DFT results

amorphous In-Ga mixed oxide with a molar In-to-Ga ratio of 1:2, O atom (bonded to 1 In and 2 Ga; 3.42 Å from the defect) at an O vacancy (charge 0; the missing O was bonded to 2 In and 1 Ga; nearest metals In at 1.8 Å, Ga at 1.8 Å, In at 2.5 Å, Ga at 3.6 Å and Ga at 3.6 Å) by HSE06 on r2SCAN geometries (remark: such values missed their lab check; a learned potential made the glass) → electric quadrupole coupling constant C_Q of the O-17 nucleus 4.36 MHz
am-Ga2O3, O atom (bonded to 3 Ga; 2.64 Å from the defect) at an O vacancy with one H 3.0 Å away (charge -1; as H on metal; the missing O was bonded to 3 Ga; the metals nearest to the vacant site are Ga at 1.5 Å, Ga at 1.8 Å, Ga at 2.3 Å, Ga at 3.2 Å and Ga at 3.5 Å) by HSE06 on r2SCAN geometries (remark: such values missed their lab check; a learned potential made the glass; metals trap two of the electrons) → electric quadrupole coupling constant C_Q of the O-17 nucleus 5.56 MHz
amorphous In-Ga-Zn oxide (In:Ga:Zn = 1:1:4), O atom (bonded to 1 Ga and 2 Zn; 3.08 Å from the defect) at interstitial H (charge +1; as a hydroxyl; nearest metals Zn at 2.4 Å, Zn at 2.5 Å, Zn at 2.5 Å, Zn at 2.7 Å and In at 3.2 Å) by HSE06 on r2SCAN geometries (remark: such values missed their lab check; a learned potential made the glass) → electric quadrupole coupling constant C_Q of the O-17 nucleus 4.25 MHz
amorphous In-Ga-Zn oxide (In:Ga:Zn = 1:4:1), O atom (bonded to 2 In and 1 Ga; 3.90 Å from the defect) at interstitial H (charge -1; as a hydroxyl; nearest metals Ga at 2.4 Å, Ga at 2.5 Å, In at 2.5 Å, Ga at 3.3 Å and Ga at 3.5 Å) by HSE06 on r2SCAN geometries (remark: such values missed their lab check; a learned potential made the glass; the structure isn't a minimum in HSE06; metals trap two of the electrons, and in HSE06 such forms are almost never as stable as charge +1; includes a lasting rearrangement of the glass) → electric quadrupole coupling constant C_Q of the O-17 nucleus 5.18 MHz
amorphous In-Ga-Zn oxide (In:Ga:Zn = 1:2:1), O atom (bonded to 1 In, 2 Ga and 1 Zn; 2.41 Å from the defect) at an O vacancy holding two H (charge 0; as two H on metals; the missing O was bonded to 2 In, 1 Ga and 1 Zn; nearest metals Zn at 2.1 Å, In at 2.2 Å, Ga at 2.3 Å, In at 2.4 Å and In at 3.3 Å) by HSE06 on r2SCAN geometries (remark: such values missed their lab check; a learned potential made the glass; the sign means little, as η is near 1) → electric quadrupole coupling constant C_Q of the O-17 nucleus -2.97 MHz
non-crystalline In–Ga–Zn oxide with [In]:[Ga]:[Zn] = 2:1:3, O atom (bonded to 3 In and 1 Zn; 2.98 Å from the defect) at an O vacancy holding one H (charge -1; as H on metal; the missing O was bonded to 3 In and 1 Zn; nearest metals In at 2.0 Å, Zn at 2.4 Å, In at 2.4 Å, In at 2.5 Å and Zn at 2.9 Å) by r2SCAN (remark: such values missed their lab check; a learned potential made the glass; metals trap two of the electrons, and in HSE06 such forms are almost never as stable as charge +1; includes a lasting rearrangement of the glass) → electric quadrupole coupling constant C_Q of the O-17 nucleus 1.70 MHz, electric field gradient asymmetry parameter 0.18
non-crystalline In–Ga–Zn oxide with [In]:[Ga]:[Zn] = 1:3:6, O atom (bonded to 1 Ga and 3 Zn; 3.52 Å from the defect) at interstitial H (charge -1; as H on metal; nearest metals Zn at 1.7 Å, Ga at 1.7 Å, Zn at 2.5 Å, Zn at 2.9 Å and Zn at 3.1 Å) by HSE06 on r2SCAN geometries (remark: such values missed their lab check; a learned potential made the glass; usually not the lowest form at this charge; the sign means little, as η is near 1) → electric quadrupole coupling constant C_Q of the O-17 nucleus 2.32 MHz
amorphous In-Zn mixed oxide with a molar In-to-Zn ratio of 1:1, O atom (bonded to 3 In and 1 Zn; 2.90 Å from the defect) at an O vacancy (charge +2; the missing O was bonded to 2 In and 2 Zn; nearest metals Zn at 2.1 Å, In at 2.3 Å, Zn at 2.5 Å, In at 3.0 Å and In at 3.6 Å) by r2SCAN (remark: such values missed their lab check; a learned potential made the glass; includes a lasting rearrangement of the glass) → electric quadrupole coupling constant C_Q of the O-17 nucleus 2.07 MHz, electric field gradient asymmetry parameter 0.89
non-crystalline In–Ga–Zn oxide with [In]:[Ga]:[Zn] = 1:3:2, O atom (bonded to 2 Ga and 2 Zn; 3.08 Å from the defect) at interstitial H (charge +1; as a hydroxyl; nearest metals Ga at 2.3 Å, Zn at 2.4 Å, Zn at 2.5 Å, Zn at 2.7 Å and Ga at 2.9 Å) by LAK on r2SCAN geometries (remark: such values missed their lab check; a learned potential made the glass; includes a lasting rearrangement of the glass) → electric quadrupole coupling constant C_Q of the O-17 nucleus -2.85 MHz
amorphous Ga-Zn mixed oxide with a molar Ga-to-Zn ratio of 1:2, O atom (bonded to 1 Ga and 3 Zn; 2.93 Å from the defect) at an O vacancy holding one H (charge +1; as H on metal; the missing O was bonded to 1 Ga and 3 Zn; nearest metals Zn at 1.8 Å, Zn at 1.9 Å, Zn at 2.8 Å, Ga at 3.0 Å and Zn at 3.2 Å) by HSE06 on r2SCAN geometries (remark: such values missed their lab check; a learned potential made the glass; includes a lasting rearrangement of the glass) → electric quadrupole coupling constant C_Q of the O-17 nucleus 4.64 MHz
amorphous Ga-Zn mixed oxide with a molar Ga-to-Zn ratio of 1:1, O atom (bonded to 1 Ga and 3 Zn; 3.39 Å from the defect) at an O vacancy (charge +2; the missing O was bonded to 1 Ga and 2 Zn; nearest metals Zn at 1.9 Å, Ga at 2.4 Å, Zn at 2.4 Å, Ga at 2.7 Å and Zn at 2.8 Å) by HSE06 on r2SCAN geometries (remark: such values missed their lab check; a learned potential made the glass) → electric quadrupole coupling constant C_Q of the O-17 nucleus -3.74 MHz
non-crystalline In–Ga–Zn oxide with [In]:[Ga]:[Zn] = 3:1:1, O atom (bonded to 1 In, 1 Ga and 1 Zn; 3.59 Å from the defect) at an O vacancy with one H 2.7 Å away (charge -1; as H on metal; the missing O was bonded to 4 In; the metals nearest to the vacant site are In at 1.9 Å, In at 2.3 Å, In at 2.6 Å, In at 2.7 Å and In at 2.8 Å) by LAK on r2SCAN geometries (remark: such values missed their lab check; a learned potential made the glass; it may ionize in a larger cell; metals trap two of the electrons, and in HSE06 such forms are almost never as stable as charge +1) → electric quadrupole coupling constant C_Q of the O-17 nucleus 5.11 MHz
amorphous In-Zn oxide (In:Zn = 1:2), O atom (bonded to 2 In and 2 Zn; 3.42 Å from the defect) at interstitial H (charge -1; as a hydroxyl; nearest metals Zn at 2.5 Å, Zn at 2.6 Å, Zn at 2.6 Å, In at 2.7 Å and In at 2.7 Å) by LAK on r2SCAN geometries (remark: such values missed their lab check; a learned potential made the glass; it may ionize in a larger cell; metals trap two of the electrons, and in HSE06 such forms are almost never as stable as charge +1; includes a lasting rearrangement of the glass) → electric quadrupole coupling constant C_Q of the O-17 nucleus 1.21 MHz
amorphous In-Zn mixed oxide with a molar In-to-Zn ratio of 1:3, O atom (bonded to 2 In and 2 Zn; 2.56 Å from the defect) at interstitial H (charge -1; as a hydroxyl; nearest metals Zn at 2.5 Å, Zn at 2.6 Å, Zn at 2.7 Å, Zn at 2.7 Å and In at 2.9 Å) by HSE06 on r2SCAN geometries (remark: such values missed their lab check; a learned potential made the glass; it may ionize in a larger cell; metals trap two of the electrons, and in HSE06 such forms are almost never as stable as charge +1; includes a lasting rearrangement of the glass) → electric quadrupole coupling constant C_Q of the O-17 nucleus -3.08 MHz
amorphous In-Ga mixed oxide with a molar In-to-Ga ratio of 3:1, O atom (bonded to 3 In and 1 Ga; 3.88 Å from the defect) at an O vacancy holding two H (charge 0; as two H on metals; the missing O was bonded to 4 In; nearest metals In at 2.2 Å, In at 2.2 Å, In at 2.2 Å, In at 2.4 Å and In at 3.7 Å) by LAK on r2SCAN geometries (remark: such values missed their lab check; a learned potential made the glass; the sign means little, as η is near 1) → electric quadrupole coupling constant C_Q of the O-17 nucleus -3.12 MHz
amorphous In-Zn mixed oxide with a molar In-to-Zn ratio of 2:1, O atom (neighbours In at 2.06 Å (which has 6 O), In at 2.09 Å (6 O), In at 2.12 Å (6 O); 3.69 Å from the defect) at an O vacancy holding one H (charge -1; as H on metal; the missing O was bonded to 2 In and 2 Zn; nearest metals Zn at 2.1 Å, Zn at 2.2 Å, In at 2.5 Å, In at 2.5 Å and In at 3.2 Å) by LAK on r2SCAN geometries (remark: such values missed their lab check; a learned potential made the glass; the structure isn't a minimum in HSE06; it may ionize in a larger cell; metals trap two of the electrons, and in HSE06 such forms are almost never as stable as charge +1; includes a lasting rearrangement of the glass) → electric quadrupole coupling constant C_Q of the O-17 nucleus 3.05 MHz, electric field gradient asymmetry parameter 0.86